Calculated properties

crystal; system; theory; remark; mean optical dielectric constant
charge-compensated Bi-doped tetragonal Hf₀.₅Zr₀.₅O₂ (P42/nmc) with Bi on 18.8% of cation sites and vacancies on 4.69% of O sites; zero pressure, one Hf₁₃Zr₁₃Bi₆O₆₁ SQS; r2SCAN+rVV10; "not checked against measurements; the tetragonal cell is distorted, and is tetragonal only on average"; 5.20
Hf₀.₅Zr₀.₅O₂:(Ge,Ti) in the polar Pca2₁ phase, on 3.12% and 3.12% of cation sites respectively; zero pressure, one Hf₁₅Zr₁₅GeTiO₆₄ SQS; DFT-HSE06; not checked against measurements; 4.57
charge-compensated Pb-doped tetragonal ZrO₂ (P42/nmc) with Pb on 6.25% of cation sites and vacancies on 3.12% of O sites; zero pressure, one Zr₃₀Pb₂O₆₂ SQS; DFT-r2SCAN; "not checked against measurements; the tetragonal cell is distorted, and is tetragonal only on average"; 5.16
monoclinic (P21/c) ZrO2 with Gd on 12.5% of the cation sites, Si on 6.25% of the cation sites and compensating vacancies on 3.12% of the O sites; stress-free, one quasi-random Zr26Gd4Si2O62 cell; DFT (LDA); not checked against measurements; 5.00
P42/nmc ZrO₂ with 12.5 cation% Ge layered plane by plane into adjacent cation planes normal to the polar phase's b-axis; fully relaxed Zr₂₈Ge₄O₆₄ supercell; DFT-HSE06; not checked against measurements; 4.65
Ti-doped t-Hf₀.₅Zr₀.₅O₂ (P42/nmc, 6.25% Ti on cation sites); zero pressure, one Hf₁₅Zr₁₅Ti₂O₆₄ SQS; DFT-r2SCAN; "not checked against measurements; the tetragonal cell is distorted, and is tetragonal only on average; the cell is held, and may deform if free"; 4.92
charge-compensated Gd-doped tetragonal ZrO₂ (P42/nmc) with Gd on 12.5% of cation sites and vacancies on 3.12% of O sites; 0% biaxial strain relative to the polar phase's (111) plane, lowest-energy orientation for this phase, one Zr₂₈Gd₄O₆₂ SQS cell; DFT-r2SCAN; "not checked against measurements; the tetragonal cell is distorted, and is tetragonal only on average"; 4.93
polar orthorhombic (Pca21) HfO2 with Al on 6.25% of the cation sites, Ti on 3.12% of the cation sites and compensating vacancies on 1.56% of the O sites; stress-free, one quasi-random Hf29Al2TiO63 cell; DFT (LDA); not checked against measurements; 5.11
Co-doped polar orthorhombic HfO₂ (Pca2₁) with Co on 3.12% of cation sites and charge-compensating vacancies on 1.56% of O sites; zero pressure, one Hf₃₁CoO₆₃ SQS; DFT-PBEsol; not checked against measurements; 5.15
monoclinic (P21/c) ZrO2 with Ge on 6.25% of the cation sites, with the dopants filling adjacent cation planes in turn, normal to the polar phase's c axis; stress-free, Zr30Ge2O64 cell; DFT-r2SCAN; not checked against measurements; 4.81
t-ZrO₂ (space group P42/nmc) co-doped with 6.25% Y and 3.12% Ti on cation sites plus 1.56% compensating V_O per O site; zero pressure, one Zr₂₉Y₂TiO₆₃ SQS; DFT (LDA); not checked against measurements; 5.53
cation-anion co-doped m-ZrO₂ (P21/c), Al on 6.25% of cation sites, F on 3.12% of anion sites; zero pressure, one Zr₃₀Al₂O₆₂F₂ SQS; DFT-r2SCAN; not checked against measurements; 4.70
polar orthorhombic (Pca21) ZrO2 with Nd on 6.25% of the cation sites and compensating vacancies on 1.56% of the O sites; stress-free, one quasi-random Zr30Nd2O63 cell; DFT (LDA); not checked against measurements; 5.43
Zn-substituted m-phase Hf₀.₅Zr₀.₅O₂ (P21/c) with a Zn cation fraction of 3.12% and a compensating O-vacancy fraction of 1.56%; zero pressure, one Zr₁₆Hf₁₅ZnO₆₃ SQS; r2SCAN+rVV10; not checked against measurements; 4.70
charge-compensated Ba-doped tetragonal Hf₀.₅Zr₀.₅O₂ (P42/nmc) with Ba on 3.12% of cation sites and vacancies on 1.56% of O sites; -1% biaxial strain relative to the polar phase's (001) plane, lowest-energy orientation for this phase, one Zr₁₆Hf₁₅BaO₆₃ SQS cell; r2SCAN+rVV10; "not checked against measurements; the tetragonal cell is distorted, and is tetragonal only on average"; 4.90
t-ZrO₂ (space group P42/nmc) co-doped with 6.25% La and 3.12% Si on cation sites plus 1.56% compensating V_O per O site; zero pressure, one Zr₂₉La₂SiO₆₃ SQS; DFT-HSE06; not checked against measurements; 4.64
Ba-substituted m-phase ZrO₂ (P21/c) with a Ba cation fraction of 6.25% and a compensating O-vacancy fraction of 3.12%; zero pressure, one Zr₃₀Ba₂O₆₂ SQS; DFT-PBEsol; not checked against measurements; 5.26
Fe-doped polar orthorhombic Hf₀.₅Zr₀.₅O₂ (Pca2₁) with Fe on 12.5% of cation sites and charge-compensating vacancies on 3.12% of O sites; zero pressure, one Hf₁₄Zr₁₄Fe₄O₆₂ SQS; r2SCAN+rVV10; not checked against measurements; 5.03
P21/c HfO₂ co-doped with 6.25% La and 3.12% Ce on the cation sublattice, charge-compensated by vacancies on 1.56% of O sites; zero pressure, one Hf₂₉La₂CeO₆₃ SQS; r2SCAN+rVV10; not checked against measurements; 4.66
polar orthorhombic (Pca21) ZrO2 with Al on 3.12% of the cation sites, Y on 3.12% of the cation sites and compensating vacancies on 1.56% of the O sites; stress-free, one quasi-random Zr30AlYO63 cell; DFT-PBEsol; not checked against measurements; 5.38
Ce-doped polar orthorhombic HfO₂ (Pca2₁) with Ce on 12.5% of cation sites; zero pressure, one Hf₂₈Ce₄O₆₄ SQS; DFT-PBEsol; not checked against measurements; 5.50
charge-compensated Sc-doped tetragonal ZrO₂ (P42/nmc) with Sc on 6.25% of cation sites and vacancies on 1.56% of O sites; -3% biaxial strain relative to the polar phase's (111) plane, lowest-energy orientation for this phase, one Zr₃₀Sc₂O₆₃ SQS cell; r2SCAN+rVV10; "not checked against measurements; the tetragonal cell is distorted, and is tetragonal only on average"; 4.94
polar o-Hf₀.₅Zr₀.₅O₂ co-doped with cation-site Y (6.25%) and anion-site F (3.12%); zero pressure, one Hf₁₅Zr₁₅Y₂O₆₂F₂ SQS; DFT (LDA); not checked against measurements; 5.20
P42/nmc tetragonal modification of Hf₀.₅Zr₀.₅O₂; +3% biaxial strain relative to the polar phase's (101) plane, lowest-energy orientation for this phase, one Hf₁₆Zr₁₆O₆₄ SQS cell; DFT (LDA); "not checked against measurements; the tetragonal cell is distorted, and is tetragonal only on average"; 5.30
polar orthorhombic (Pca21) ZrO2 with In on 12.5% of the cation sites and Nb on 12.5% of the cation sites; stress-free, one quasi-random Zr24In4Nb4O64 cell; DFT-PBEsol; not checked against measurements; 5.67
Ce-doped polar orthorhombic Hf₀.₅Zr₀.₅O₂ (Pca2₁) with Ce on 9.38% of cation sites; zero pressure, one Zr₁₅Hf₁₄Ce₃O₆₄ SQS; DFT-PBEsol; not checked against measurements; 5.59
P21/c Hf₀.₅Zr₀.₅O₂ co-doped with 12.5% Y and 6.25% Ti on the cation sublattice, charge-compensated by vacancies on 3.12% of O sites; zero pressure, one Hf₁₃Zr₁₃Y₄Ti₂O₆₂ SQS; DFT-HSE06; not checked against measurements; 4.29
Te-doped t-Hf₀.₅Zr₀.₅O₂ (P42/nmc, 3.12% Te on cation sites); zero pressure, one Zr₁₆Hf₁₅TeO₆₄ SQS; DFT (LDA); not checked against measurements; 5.54
Sc-substituted m-phase ZrO₂ (P21/c) with a Sc cation fraction of 6.25% and a compensating O-vacancy fraction of 1.56%; zero pressure, one Zr₃₀Sc₂O₆₃ SQS; DFT-HSE06; not checked against measurements; 4.46
P42/nmc tetragonal ZrO₂:(Nb,N), Nb on 6.25% of cation sites, N on 3.12% of anion sites; zero pressure, one Zr₃₀Nb₂O₆₂N₂ SQS; DFT-r2SCAN; not checked against measurements; 5.23
Bi-doped polar orthorhombic ZrO₂ (Pca2₁) with Bi on 6.25% of cation sites and charge-compensating vacancies on 1.56% of O sites; zero pressure, one Zr₃₀Bi₂O₆₃ SQS; DFT-PBEsol; not checked against measurements; 5.63
charge-compensated Gd-doped tetragonal HfO₂ (P42/nmc) with Gd on 6.25% of cation sites and vacancies on 1.56% of O sites; zero pressure, one Hf₃₀Gd₂O₆₃ SQS; DFT-r2SCAN; "not checked against measurements; the tetragonal cell is distorted, and is tetragonal only on average; the cell is held, and may deform if free"; 4.66